Mo2SSe3, atomically thin sheet by HSE06@PBE (remark: doubtful) -> EA 3.28 eV